Simulation summary

r²SCAN+rVV10 predicts that bare Mo(110) following sulfur adsorption, 7.2 × 10¹⁴ cm⁻² S added (0.84 nm² supercell) (remark: from a provisional projection) has a ⟨ICOHP⟩ of intact Mo–Mo back bonds, before modification, surface Mo sites taking up 1 added S of -2.27 eV and a post-modification mean ICOHP of surviving Mo-Mo back bonds at surface Mo bonded to 1 added S of -2.07 eV.

r²SCAN+rVV10 gives the initially clean α-MoO3(010) surface after adsorption of 7.0 HF molecules per nm² (1.29 nm² supercell) (remark: a rebuilt layer, which a real surface needn't reach; from a provisional projection; the slab may be too thin) a back-bond strength as mean ICOHP before modification, O–Mo bonds that stay intact at surface O bonding to 1 added H of -5.20 eV and a final-state average ICOHP of the unbroken back bonds to Mo of surface O atoms having 1 added H neighbors of -5.36 eV.